With DFT (r2SCAN), we obtain for a Bi<sub>Ge</sub>-C<sub>Ge</sub> pair in germanium-I (trigonal C_3v center with net charge -1, cell parameters taken from experiment) (remark: the structure may be metastable in r2SCAN; may depend on the cell's size and k-points) a mean distance from C to 3 Ge neighbours (for the defect's C) of 2.016 Å and a net spin moment of 0 μB.

With HSE06-D3(BJ)//r2SCAN+rVV10, we obtain for the etch step (*N)2SiF2 + HF(g) + HF(g) → (*N)SiF3 + *NH + HF(g) (HF breaking the Si-N back bond, with a second HF as the proton's relay; once the site has reacted with 1 HF) on β-Si<sub>3</sub>N<sub>4</sub>(10-10) with NH<sub>2</sub> and NH coverages of 4.5 and 4.5 nm⁻² (in-plane cell area of 1.32 nm²) (remark: r2SCAN+rVV10 missed its lab check on barriers; a higher saddle may lie on the way; a proton is already shared or passed in the adsorbed state) an activation barrier (from the adsorbed state) of 2.20 eV.

Calculations on a vacant Si site near the boundary between Al<sub>2</sub>O<sub>3</sub> and a Si(001) substrate (3.0 Å into the Si from interface 2, the lower (001) face of Si against Al2O3, at a site bonded to 4 Si) with TASK (remark: one site in one model; shallow levels aren't counted; includes a wider rearrangement of the stack; a broken-symmetry spin state) yield a stable charge with the Fermi level at the VBM of Si of 0.00 e and a stable charge with the Fermi level at the CBM of Si of -2 e.

Calculations on an O atom (neighbours Ga at 1.81 Å (which has 4 O), Ga at 1.82 Å (4 O), Zn at 2.07 Å (4 O); 3.41 Å from the defect) at an O vacancy (charge 0; the missing O was bonded to 2 Ga and 1 Zn; nearest metals Ga at 1.2 Å, Ga at 1.6 Å, Zn at 2.5 Å, Ga at 3.1 Å and Ga at 3.3 Å) in amorphous Ga-Zn-O with Ga:Zn = 5:1 with LAK with a full core hole on r2SCAN geometries (remark: such values missed their lab check; a learned potential made the glass) yield a shift of the onset of the O K-edge absorption (relative to the same atom without the defect) of -0.36 eV and a shift of the centroid of the O K-edge absorption (relative to the same atom without the defect) of 0.21 eV.

With harmonic transition-state theory on rev-vdW-DF2, we obtain for the reaction CCHCH<sub>2</sub>CHCCHCHC* + O* → CCHCHCHCCHCHC* + OH* on the Pt(111) surface (remark: this method missed its lab check on barriers) a log10 of the forward rate constant in s⁻¹ (200 °C, per site at unit coverages) of -1.8, a log10 of the forward rate constant in s⁻¹ (300 °C, per site at unit coverages) of 0.9, a log10 of the forward rate constant in s⁻¹ (400 °C, per site at unit coverages) of 2.8 and a log10 of the backward rate constant in s⁻¹ (300 °C, per site at unit coverages) of 1.8.

With hybrid DFT (HSE06), we obtain for Si on Zr's site next to Si on Zr's site in monoclinic ZrO2 [P21/c] (charge +1, spin 1/2, about C1 symmetry, nucleus: Si with 6 O at 1.77 to 1.90 Å, part of the defect, 5.01 Å from the atom with the most spin) a net spin on the atom (in its Voronoi cell) of 0.000 electrons.

Calculations on the band of the symmetric Mo-O stretch of O bonded to Hf and Mo (mixed with the bend of OH bonded to two Hf; 2 modes per cell) at the reacting site after the step O-H* + MoO2Cl2 → O-MoO2Cl* + HCl on amorphous HfO<sub>2</sub> with a surface OH density of 6.7 nm⁻² (simulation cell of 1.2 nm²) with r2SCAN+rVV10 (remark: such values missed their lab check in r2SCAN+rVV10; one small patch, and a learned potential made the glass; the product may have lower forms) yield a harmonic wavenumber (intensity-weighted mean) of 856 cm-1 and a harmonic wavenumber with D in place of H of 773 cm-1.

Calculations on an O<sub>P</sub>-Si<sub>Ga</sub> pair in 3C-gallium phosphide (charge -1, spin 1/2, about C1 symmetry, nucleus: Ga with 4 P at 2.37 to 2.39 Å, 7.09 Å from the atom with the most spin) with r2SCAN on HSE06 geometries (remark: this charge is never the stable one; the isotropic part lacks core polarization; in a test radical the isotropic part was over 25% off the all-electron value) yield an isotropic ⁶⁹Ga hyperfine coupling a of 214 MHz and an axial ⁶⁹Ga hyperfine coupling b (A∥ = a + 2b) of 7.01 MHz.

With PBEsol on HSE06 geometries, we obtain for a Bi<sub>Si</sub>-C<sub>Si</sub> pair in diamond cubic silicon [Fd-3m] (charge 0, spin 1/2, about C3v symmetry, nucleus: Si with 4 Si at 2.33 to 2.36 Å, 6.46 Å from the atom with the most spin, mean of 3 alike) (remark: the isotropic part lacks core polarization) an isotropic ²⁹Si hyperfine coupling a of -1.54 MHz and an axial ²⁹Si hyperfine coupling b (A∥ = a + 2b) of -0.57 MHz.

Calculations on the reaction SiH3CH3* → CH3* + SiH3* on Si-terminated tetragonal MoSi2(112) precovered with 3.6 (Cp) per nm² (A = 1.65 nm²) with rev-vdW-DF2 (remark: this method missed its lab check on clean surfaces' barriers; the barrier may be too high, as the path starts above the reactants' lowest state; the layer rearranges into a higher form than its reference, and a lower one may exist; the search may have missed a lower arrangement of the layer; the clean surface was searched harder than the layer; the clean surface's cell may differ in width; it binds differently on the clean surface) yield an energy of the transition state less that on the clean surface, both relative to the gas of 1.32 eV.

Calculations on scission of surface-bound Ir(CH<sub>2</sub>CHCH<sub>2</sub>)<sub>3</sub> into surface-bound Ir(CH<sub>2</sub>CHCH<sub>2</sub>)<sub>2</sub> and CH<sub>2</sub>CHCH<sub>2</sub> on Ir(211) predosed with H to 5.5 atoms/nm² (A = 1.82 nm²) with optB88-vdW//rev-vdW-DF2 (remark: the same calculation in rev-vdW-DF2 missed its lab check on clean surfaces' barriers) yield an activation barrier from the adsorbed reactant of 0.23 eV and an energy of the transition state less that on the clean surface, both relative to the gas of 2.00 eV.

With PBEsol on r2SCAN geometries, we obtain for Co<sub>Si</sub> in RhSi (rhodium silicide) [Pnma] (rich limits from the elemental reference phases or the onset of spontaneous vacancy formation, neglecting secondary compound phases) (remark: not checked against measurements) a solution energy (Rh-rich, Co from bulk Co) of 1.46 eV and a solution energy (Si-rich, Co from bulk Co) of 3.23 eV.

Calculations on an H atom (neighbours Ga at 1.61 Å (which has 3 O), Ga at 2.05 Å (4 O); nearest O at 2.51 and 2.55 Å) at an O vacancy holding two H (charge +2; as one H on metal and a hydroxyl; the missing O was bonded to 2 Ga and 1 Zn; nearest metals Ga at 1.8 Å, Ga at 1.9 Å, Zn at 2.6 Å, Ga at 2.9 Å and Ga at 3.7 Å) in amorphous In-Ga-Zn oxide (In:Ga:Zn = 1:4:1) with DFT (r2SCAN) (remark: such values missed their lab check, which had only other elements; a learned potential made the glass) yield a quadrupole coupling C_Q of ²H of 0.080 MHz and a field-gradient asymmetry η of 0.03.

Calculations on a layer of atomic H on the ferromagnetic Ni(111) surface (10.5 at./nm² of H) with rev-vdW-DF2 (remark: this method missed its lab check on pure metals) yield a mean adsorption energy per H atom (H taken from gaseous ½ H2, negative if exothermic) of -0.55 eV.

With harmonic transition-state theory on rev-vdW-DF2, we obtain for CH<sub>3</sub>OH(ads) → CH<sub>2</sub>OH(ads) + H(ads) on Rh(111) at an O precoverage of 11.9 nm⁻² (A = 1.01 nm²) (remark: this method missed its lab check on clean surfaces' barriers; the barrier may be too high, as the path starts above the reactants' lowest state) a log10 of the forward rate constant in s⁻¹ (200 °C) of 3.0, a log10 of the forward rate constant in s⁻¹ (300 °C) of 4.8 and a log10 of the forward rate constant in s⁻¹ (400 °C) of 6.0.

With DD-RSH-CAM, we obtain for Au<sub>i</sub> in trigonal tellurium (remark: a lower state may be missing; a further charge may be stable; this method missed its lab check) a highest stable charge of 1 e and a lowest stable charge of 0.00 e.

Calculations on the decomposition of BH<sub>3</sub>* to BH<sub>2</sub>* + H* over Mo(110) in the presence of coadsorbed cyclopentadienyl (Cp) at 2.3 nm⁻² (A = 1.75 nm²) with RPBE//rev-vdW-DF2 (remark: the barrier may be too high, as the path starts above the reactants' lowest state) yield an activation barrier from the adsorbed reactant of 0.51 eV and a reverse activation barrier from the separately adsorbed products of 0.55 eV.

With hybrid DFT (HSE06), we obtain for N<sub>O</sub> in hexagonal germanium dioxide (net spin moment: 2 μB for charge +1, 1 μB for charge 0) (remark: the same atoms are lower as another defect; such values missed their lab check) a relaxation energy (charge +1, from the geometry of charge 0) of 1.37 eV, a Huang Rhys factor (charge +1, from the geometry of charge 0) of 48, an effective phonon energy (charge +1, along the +1/0 configuration coordinate) of 24 meV, a relaxation energy (charge 0, from the geometry of charge +1) of 1.73 eV, a Huang Rhys factor (charge 0, from the geometry of charge +1) of 56 and an effective phonon energy (charge 0, along the +1/0 configuration coordinate) of 27 meV.

With optB86b-vdW on r2SCAN geometries, we obtain for Hf on Ti's site in TiN [Fm-3m] (rich limits set by the pure elements or spontaneous vacancies, ignoring other compounds) (remark: not checked against measurements) a solution energy (Ti-rich, Hf from bulk Hf) of -0.55 eV and a solution energy (N-rich, Hf from bulk Hf) of -3.06 eV.

With r2SCAN+rVV10//rev-vdW-DF2, we obtain for Ru(chd)(CO)3 adsorbed on Ru(10-15) precovered with 5.9 NH per nm² (1.69 nm² cell, chd: 1,3-cyclohexadiene) (remark: the same calculation in rev-vdW-DF2 missed its lab check on clean surfaces; the layer rearranges into a higher form than its reference, and a lower one may exist; an adsorbed state may be short-lived; the search may have missed a lower arrangement of the layer) an adsorption energy (negative if bound) of -3.20 eV.

With optB88-vdW on rev-vdW-DF2 geometries, we obtain for an ordered monolayer of the thiol C2H6S (R-SH → RS* + ½ H2, R = ethyl) on bare (110)-oriented NiAl surface (molecular coverage 3.46 nm⁻², 2 per periodic cell) (remark: not checked against measurements; noisy by about 0.05 eV) a work function of the uncoated surface of 4.89 eV.

Calculations on S on C's site next to Si on C's site in C [Fd-3m] (charge -1, spin 1/2, about Cs symmetry, nucleus: C with 3 C at 1.50 Å and 1 S at 1.97 Å, with the most spin) with PBEsol on HSE06 geometries yield an isotropic ¹³C hyperfine coupling a of 156 MHz, an axial ¹³C hyperfine coupling b (A∥ = a + 2b) of 32.3 MHz and a net spin on the atom (in its Voronoi cell) of 0.278 electrons.

With LDA on r2SCAN+rVV10 geometries, we obtain for a shorted capacitor of polar (Pca21) HfO2 (001) between Ti-ended TiN(111) electrodes (8 cation planes thick, rock-salt TiN strained to fit the film, abrupt single-domain model, polarization counted from cubic fluorite, with 1 O removed for each outermost cation at its top interface, polarized away from the top interface) (remark: not checked against measurements) a shift of the top interface's electron barrier from the stoichiometric interface's of 0.16 eV.

With RPBE + harmonic transition-state theory on rescaled r2SCAN geometries and vibrations, we obtain for an extra Cl atom in amorphous Ta50C25N25 (mean over cells, no tunneling) (remark: not checked against measurements; a site's energy may be too low, if the glass itself settled; a most stable site has a host atom moved to another place, and a lower one may have been missed; mostly host atoms move at a saddle, so the prefactor is poor; the glass itself settled at a site, which makes this unsure; for H in metallic glasses such barriers are mostly above the measured ones; a learned potential made the glass; may be off by several orders of magnitude) a log10 of the diffusivity in m²/s (25 °C) of -79.4, a log10 of the diffusivity in m²/s (100 °C) of -64.9 and a log10 of the diffusivity in m²/s (400 °C) of -39.1.

With r2SCAN+rVV10, we obtain for orthorhombic antipolar HfO<sub>2</sub> (space group No. 61, Pbca) containing tin on 6.25% of its cation sites (coherent with the (001) plane of the polar phase at -2% biaxial strain, in its own most stable orientation, one SQS supercell (Hf<sub>30</sub>Sn<sub>2</sub>O<sub>64</sub>)) (remark: not checked against measurements) a shortest edge of the pseudocubic cell of 4.915 Å, a middle edge of the pseudocubic cell of 5.130 Å and a longest edge of the pseudocubic cell of 5.222 Å.

Calculations on the reaction Ni(tmeda)Cl2* + H* → Ni(tmeda)Cl* + HCl* on Al-terminated Ni2Al3(10-11) (tmeda: tetramethylethylenediamine) with harmonic transition-state theory on optB88-vdW//rev-vdW-DF2 (remark: the same calculation in rev-vdW-DF2 missed its lab check on barriers; the path may rise further; only an estimate, as no saddle converged) yield a log10 of the forward rate constant in s⁻¹ (200 °C, per site at unit coverages) of -18.0, a log10 of the forward rate constant in s⁻¹ (300 °C, per site at unit coverages) of -12.3, a log10 of the forward rate constant in s⁻¹ (400 °C, per site at unit coverages) of -8.2 and a log10 of the backward rate constant in s⁻¹ (300 °C, per site at unit coverages) of 1.6.

Calculations on lone vanadium atom on a free-standing one-layer 1T-PtS<sub>2</sub> membrane with one missing S atom in the top face with rev-vdW-DF2 on r2SCAN+rVV10 geometries (remark: the same calculation in r2SCAN+rVV10 missed its lab check) yield an energy relative to the free atom (at the transition state for passing through) of -3.51 eV.

Calculations on TaCl<sub>5</sub>/hydroxylated wz-ZnO(0001) with a bridging OH coverage of 5.6 nm⁻² (intact molecule, surface coverage 0.92 nm^-2) with r2SCAN+rVV10 (remark: the slab has an unscreened polarization field; at best metastable, as a reacted form is lower in r2SCAN+rVV10; a bond of the surface opens) yield a shortest bond from adsorbate Cl to surface Zn of 2.35 Å, a shortest bond from adsorbate Ta to surface O of 1.81 Å and a largest change in Ta-Cl bond length on adsorption of 0.278 Å.

With DFT (r2SCAN), we obtain for an In atom (bonded to 6 O; 3.73 Å from the defect) at an O vacancy holding one H (charge -1; as H on metal; the missing O was bonded to 3 In and 1 Ga; nearest metals Ga at 1.9 Å, In at 2.4 Å, In at 2.6 Å, In at 2.7 Å and In at 3.1 Å) in amorphous In-Ga-O with In:Ga = 1:1 (remark: not checked against measurements; a learned potential made the glass; it may ionize in a larger cell; metals trap two of the electrons, and in HSE06 such forms are almost never as stable as charge +1; includes a lasting rearrangement of the glass; without the cell's charged background, about 0.2 eV higher per unit of positive charge; with the core hole its sign may differ) an initial-state In 1s binding-energy shift (relative to its element's mean in the defect-free film) of 0.11 eV and an initial-state In 1s binding-energy shift (relative to the same atom without the defect) of -0.11 eV.

Calculations on wz-Al<sub>0.75</sub>Sc<sub>0.25</sub>N with O impurities on 6.25% of anion lattice sites, compensated by vacancies on 2.08% of cation lattice sites (film orientation (0001), biaxial strain 0%, one Al<sub>35</sub>Sc<sub>12</sub>N<sub>45</sub>O<sub>3</sub> SQS, switching path: uniform, via layered hexagonal) with HSE06 on r2SCAN+rVV10 geometries yield a calculated band gap (at the transition state) of 3.1 eV.

Calculations on an O atom (bonded to 3 In and 1 Ga at 2.07 to 2.19 Å) in amorphous In-Ga-Zn oxide (In:Ga:Zn = 1:2:1) (defect-free, quenched sample 7) with LAK on r2SCAN geometries (remark: such values missed their lab check; a learned potential made the glass) yield a quadrupole coupling C_Q of ¹⁷O of 2.18 MHz.

Calculations on a B<sub>Si</sub>-La<sub>Hf</sub> pair in zircon-type hafnium silicate (charge 0, atom: B with 4 O at 1.38 to 1.58 Å, part of the defect) with DFT (r2SCAN) yield a Bader charge of B (ground state) of 2.38 e.